Calculations on the (10-10) surface of Rb2MnHgCl6 (space group R-3) (8.4 Å film) with PBEsol (remark: not the ground state) yield a total magnetic moment per atom of 0.50 Bohr magnetons per atom.

With optB86b-vdW+SOC, we obtain for the (100) surface of NbNi8 (space group I4/mmm) (3.7 Å film) a total magnetic moment per atom of 0.36 Bohr magnetons per atom.

Calculations on a (110) slab of monoclinic Co3PtNi2 (space group C2/m, No. 12) (9.7 Å thick layer) with r²SCAN+rVV10 yield a total magnetic moment per atom of 1.29 Bohr magnetons per atom.

Calculations on a (110) slab of cubic MoMnAs (space group F-43m, No. 216) (11.9 Å thick layer) with PBEsol yield a total magnetic moment per atom of 0.14 Bohr magnetons per atom.

Calculations on orthorhombic Fe6GaGe (space group Amm2, No. 38) with PBEsol yield a total magnetic moment per atom of 1.58 Bohr magnetons per atom.

Calculations on the (10-10) surface of Mn2AlO6 (space group P-31m) (12.2 Å film) with PBEsol yield a total magnetic moment per atom of 0.56 Bohr magnetons per atom.

With r2SCAN, we obtain for BaSrCrNbO6 (space group F-43m) (remark: not the ground state) a total magnetic moment per atom of 0.30 Bohr magnetons per atom.

Calculations on a (001) slab of monoclinic Pt2Ni5 (space group C2/m, No. 12) (11.3 Å thick layer) with PBEsol yield a total magnetic moment per atom of 0.60 Bohr magnetons per atom.

With PBEsol, we obtain for a (10-10) slab of D019 Ni3In (9.1 Å thick layer) a total magnetic moment per atom of 0.16 Bohr magnetons per atom.

Calculations on monoclinic IrCo4Ni (space group C2, No. 5) with r2SCAN yield a total magnetic moment per atom of 1.46 Bohr magnetons per atom.

With r2SCAN, we obtain for tetragonal NdIrP (space group I41md, No. 109) a total magnetic moment per atom of 1.04 Bohr magnetons per atom.

Calculations on a (010) slab of orthorhombic Co3Si (space group Cmcm, No. 63) (3.7 Å thick layer) with HSE06 (remark: doubtful: the cells may be in different spin or electronic states, so their differences needn't come from the stated change) yield a total magnetic moment per atom of 1.24 Bohr magnetons per atom.

Calculations on a (110) slab of tetragonal Co2CuAl3 (space group P4/mmm, No. 123) (4.0 Å thick layer) with SOGGA yield a total magnetic moment per atom of 0.23 Bohr magnetons per atom.

Calculations on the (11-20) surface of La2CoMnO6 (space group R-3) (8.2 Å film) with r2SCAN yield a total magnetic moment per atom of 0.60 Bohr magnetons per atom.

With r2SCAN, we obtain for a (11-20) slab of trigonal IrRhCoCu (space group P3m1, No. 156) (6.6 Å thick layer) a total magnetic moment per atom of 0.91 Bohr magnetons per atom.

With PBEsol, we obtain for the (100) surface of U2Pd2Sn (space group P4/mbm) (11.2 Å film) a total magnetic moment per atom of 1.00 Bohr magnetons per atom.

Calculations on monoclinic OsHCl6 (space group C2/m, No. 12) with r²SCAN+D3(BJ) yield a total magnetic moment per atom of 0.38 Bohr magnetons per atom.

Calculations on orthorhombic RuCoRh (space group Pmm2, No. 25) with r2SCAN yield a total magnetic moment per atom of 0.75 Bohr magnetons per atom.

With PBEsol, we obtain for rhombohedral CoPt4 (space group R-3m, No. 166) a total magnetic moment per atom of 0.54 Bohr magnetons per atom.

With LDA, we obtain for a (100) slab of tetragonal RhPd3 (space group I4/mmm, No. 139) (7.7 Å thick layer) a total magnetic moment per atom of 0.00 Bohr magnetons per atom.

With HSE06+D3(BJ), we obtain for a two-dimensional structure of monoclinic VPt3S3Se5 (space group Cm, No. 8) (1-layer) a total magnetic moment per atom of 0.08 Bohr magnetons per atom.

With PBEsol, we obtain for a (001) slab of monoclinic BaAgVTe3 (space group P21/m, No. 11) (9.5 Å thick layer) a total magnetic moment per atom of 0.33 Bohr magnetons per atom.

Calculations on monoclinic Ti2ZrMoS8 (space group C2/m, No. 12) with HSE06 yield a total magnetic moment per atom of 0.17 Bohr magnetons per atom.

With r2SCAN, we obtain for a (001) slab of monoclinic Ti2Cr2C3 (space group C2/m, No. 12) (14.4 Å thick layer) (remark: doubtful: the cells may be in different spin or electronic states, so their differences needn't come from the stated change) a total magnetic moment per atom of 0.22 Bohr magnetons per atom.

With LDA, we obtain for the (100) surface of UCuBi2 (space group P4/nmm) (6.8 Å film) (remark: not the ground state) a total magnetic moment per atom of 0.56 Bohr magnetons per atom.

With PBEsol, we obtain for a (110) slab of CsCl-type GdCu (14.6 Å thick layer) a total magnetic moment per atom of 3.60 Bohr magnetons per atom.

With HSE06, we obtain for the (010) surface of NaNiO2 (space group P21/c) (4.5 Å film) a total magnetic moment per atom of 0.25 Bohr magnetons per atom.

With HSE06, we obtain for a (100) slab of tetragonal NbNiSi2 (space group P4/nmm, No. 129) (7.1 Å thick layer) a total magnetic moment per atom of 0.18 Bohr magnetons per atom.

Calculations on the (101) surface of PdNi4 (space group I4/mmm) (10.1 Å film) with HSE06 (remark: doubtful: the cells may be in different spin or electronic states, so their differences needn't come from the stated change) yield a total magnetic moment per atom of 0.85 Bohr magnetons per atom.

With r²SCAN+rVV10, we obtain for a (100) slab of orthorhombic CaNi2O5 (space group Pmmn, No. 59) (5.4 Å thick layer) a total magnetic moment per atom of 0.25 Bohr magnetons per atom.

Calculations on orthorhombic IrNi2Pd3 (space group Amm2, No. 38) with MS-PBEl yield a total magnetic moment per atom of 0.55 Bohr magnetons per atom.

Calculations on a (100) slab of tetragonal CoPtCu2 (space group I-4m2, No. 119) (5.5 Å thick layer) with LDA yield a total magnetic moment per atom of 0.54 Bohr magnetons per atom.